Simulation summary

- LaPdIn2Si [Imm2]: r²SCAN DOS within ~0.2 eV of E_F 0.247 states/eV per atom, direction-averaged Drude plasma frequency 3.525 eV, product of resistivity and electron mean free path, averaged over directions 27.28 10⁻¹⁶ Ω m²
- cubic MnRuPtAl [F-43m, no. 216]: PBEsol elastic tensor component C12 179.0 GPa, elastic tensor component C44 137.4 GPa, maximum site-projected spin moment 3.397 μ_B, Hill-averaged Poisson ratio 0.301, polycrystalline longitudinal elastic wave velocity v_l 5.559 km/s, polycrystalline transverse sound velocity 2.964 km/s
- trigonal Ta6CN2 [P312, no. 149]: HSE06 bulk modulus K 305 GPa
- Mg2La2Pd [I4/mmm], on the lattice of Mg2Sc2Pd: r²SCAN lowest zone-center optical phonon frequency (negative if imaginary) 68.72 1/cm
- triclinic Cu2TlAlSe2S2 [P1, no. 1]: HSE06 volume per atom 22.1 Å³/atom
- CoCuAl [I4mm]: r²SCAN DOS within ~0.2 eV of E_F 0.436 states/eV per atom, ⟨v_F⟩ 4.309 10⁵ m/s, direction-averaged Drude plasma frequency 4.603 eV, ω_p (basal plane) 4.418 eV, c-axis unscreened plasma energy 4.952 eV, product of resistivity and electron mean free path, averaged over directions 11.62 10⁻¹⁶ Ω m²
- CdZn3Se3Te [Cm]: PET-OMAD-S (machine-learned potential) bulk modulus K 54 GPa
- tetragonal FePtNi2 [P4/mmm, no. 123]: EAM (force field) elastic tensor component C44 97.98 GPa, Hill-averaged Poisson ratio 0.365, polycrystalline longitudinal elastic wave velocity v_l 4.506 km/s, polycrystalline transverse sound velocity 2.079 km/s, Debye temperature from elastic constants 308.2 K
- rutile molybdenum dioxide, +3.6% shear strain between [110] and [001]: HSE06 DOS within ~0.2 eV of E_F 0.075 states/eV per atom, spin polarization P close to the Fermi level 100 %, maximum site-projected spin moment 1.356 μ_B, elastic strain energy 4.821 meV/atom, shear stress 3.815 GPa
- Ca2Ag [I4/mmm]: BLYP DOS within ~0.2 eV of E_F 0.883 states/eV per atom, ⟨v_F⟩ 4.179 10⁵ m/s, Voigt–Reuss–Hill shear modulus 14.29 GPa, Hill-averaged Young's modulus 37.00 GPa, elastic tensor component C11 49.70 GPa, elastic tensor component C12 18.64 GPa
- trigonal Ni3CuAl2 [P3m1, no. 156]: EAM (force field) (remark: doubtful: it relaxed to a cell whose proportions differ from the given one's by over 8%; without LO-TO splitting) top zone-centre optical mode 302 1/cm
- tetragonal Mn2Al3 [I4/mmm, no. 139]: AM05 total magnetic moment per atom 0.55 μB/atom